Computed values

CdAt2 (R-3m) / r²SCAN+D3(BJ) / harmonic mean of the directional hole effective masses: 0.680 m_0
Cs2CuAuI6 (I4/mmm) / r²SCAN+D4 / harmonic mean of the directional hole effective masses: 0.529 m_0
B5P2AsSb2 (R3m) / DFT (r2SCAN) / harmonic mean of the directional hole effective masses: 0.243 m_0
CsClF6 (R-3) / DFT (PBEsol) (remark: doubtful) / harmonic mean of the directional hole effective masses: 4.214 m_0
In4Al2P3SbAs2 (R3) / DFT (PBEsol) (remark: doubtful: the gap is so narrow that the bands may be inverted) / harmonic mean of the directional hole effective masses: 0.113 m_0
Ga3Al2BAs6 (Cm) / DFT (PBEsol) / harmonic mean of the directional hole effective masses: 0.111 m_0
Ta2O5 (C2/m) / DFT (PBEsol) / harmonic mean of the directional hole effective masses: 1.252 m_0 / G_VRH: 24.42 GPa / E_VRH: 65.30 GPa / ν_VRH: 0.337 / v_L (polycrystal): 4.122 km s⁻¹ / transverse wave speed c_T in a polycrystalline solid: 2.043 km s⁻¹ [observed: Ta2O5 (phase not stated): shear modulus = 58 GPa (effective C44 of textured sputtered film, surface acoustic waves), Young's modulus = 133 GPa (film, dual ion beam sputtered), Poisson's ratio = 0.29 (film), longitudinal speed of sound = 4.8 km/s (textured sputtered film, surface acoustic waves), transverse speed of sound = 2.6 km/s (textured polycrystalline sputtered film)]
Y4Hf2ZrO12 (P1) / r²SCAN-L (remark: doubtful) / harmonic mean of the directional hole effective masses: 2.110 m_0
Ca2HfThBr12 (Pmm2) / DFT (LDA) / harmonic mean of the directional hole effective masses: 0.944 m_0
NaAuI3 (C2/m) / WC (remark: doubtful) / harmonic mean of the directional hole effective masses: 1.028 m_0
MgHgZn2Te4 (I-42m) / DFT (r2SCAN) / harmonic mean of the directional hole effective masses: 0.254 m_0
half-Heusler HfRhAs (F-43m) / DFT (LDA) (remark: doubtful: the gap is so narrow that the bands may be inverted) / harmonic mean of the directional hole effective masses: 0.198 m_0